Computed values

Zr3Pd3Zn2Al [Amm2], neutral Zn vacancy, 27-atom cell | HSE06 | density of states within about 0.4 eV of the Fermi level 0.510 states/eV per atom